First-principles data

## trigonal Ca2Pt7Si12 in #147
r²SCAN results
optical dielectric constant (real part, 633 nm): 5.7
ε″(633 nm): 20

## orthorhombic YCuGa2 in #63
r²SCAN results
optical dielectric constant (real part, 633 nm): 3.7
ε″(633 nm): 25

## orthorhombic YAu4Ge2 in #65
r²SCAN results
optical dielectric constant (real part, 633 nm): -4.3
ε″(633 nm): 17

## WC-type ruthenium monoboride
r²SCAN results
optical dielectric constant (real part, 633 nm): 6.5
ε″(633 nm): 15

## orthorhombic thorium diarsenide (ThAs2) in #62
r²SCAN results
optical dielectric constant (real part, 633 nm): 18
ε″(633 nm): 20

## monoclinic Mg2PdGa in #11
r²SCAN results
optical dielectric constant (real part, 633 nm): -13
ε″(633 nm): 14

## tetragonal Li2Mg3Ir2Al in #115
r²SCAN results
optical dielectric constant (real part, 633 nm): -11
ε″(633 nm): 15

## CrP in P63/mmc
r²SCAN results
optical dielectric constant (real part, 633 nm): 7.4
ε″(633 nm): 14

## rhombohedral Ba2Pd2Cu15 in #166
r²SCAN results
optical dielectric constant (real part, 633 nm): -6.9
ε″(633 nm): 14

## orthorhombic CoNiPt in #44
r²SCAN results
optical dielectric constant (real part, 633 nm): -13
ε″(633 nm): 27

## orthorhombic Ca3ZnIn2 in #65
r²SCAN results
optical dielectric constant (real part, 633 nm): -6.4
ε″(633 nm): 13

## cubic CoSnSb in #216
r²SCAN results
optical dielectric constant (real part, 633 nm): 4.4
ε″(633 nm): 18